Calculated properties

formula & space group & case & method & remark & magnetization M [μB per atom] & expt. \\
\hline
AlFeHfRh (110) surface & F-43m & 10.8 Å thick film & r2SCAN meta-GGA & - & 0.21 & - \\
BiMnO$_{4}$ (110) surface & I4$_{1}$/amd & 7.7 Å thick film & r²SCAN+rVV10 & - & 0.33 & - \\
AlFe (001) surface & Imma & 12.2 Å thick film & r2SCAN meta-GGA & - & 1.19 & - \\
Al$_{2}$FeLiO$_{6}$ (010) surface & C2/m & 4.2 Å thick film & DFT (PBEsol) & not the ground state & 0.30 & - \\
Mo$_{2}$NbSe$_{8}$V & Pmm2 & - & rVV10 & - & 0.05 & - \\
F$_{6}$MoZn & C2/m & 2D form, 1L & HSE06 hybrid DFT & - & 0.25 & - \\
L12 MnNi$_{3}$ & Pm-3m & - & vdW-DF & - & 1.16 & saturation moment per atom = 1.1 μB (Cu3Au(L1_2) type, ordered, extrapolated to 0 K, highest reported value) \\
L10 FeNi (110) surface & - & 8.7 Å thick film & DFT-LDA & - & 1.67 & - \\
Co$_{8}$Ir (001) surface & I4/mmm & 7.0 Å thick film & BEEF-vdW & - & 1.65 & - \\
Sr2GdO4 & Pbam & (010) surface, 5.0 Å film & HSEsol & - & 0.86 & - \\
Co$_{5}$Cu (11-20) surface & P-6m2 & 6.2 Å thick film & HISS & doubtful: the run may have ended in a false, metastable or unconverged electronic or spin state & 1.65 & - \\
Ca$_{3}$FeN$_{3}$ (001) surface & Cmcm & 5.0 Å thick film & HISS & - & 0.43 & - \\
Al$_{4}$Co$_{2}$CuRu (100) surface & I4/mmm & 7.9 Å thick film & r2SCAN meta-GGA & - & 0.19 & - \\
AlFe$_{3}$V$_{2}$ & P4/mmm & - & AM05 & - & 0.12 & - \\
Co$_{3}$Fe$_{4}$ & - & slab model of the (001) surface, slab thickness ca. 10 Å, Miller indices {100} in the underlying cubic lattice, Cr substitution at the outermost Fe positions & HSE06 hybrid DFT & - & 2.52 & - \\
Dy$_{2}$IrRu$_{3}$Si$_{4}$ & C222 & - & r2SCAN meta-GGA & - & 0.95 & - \\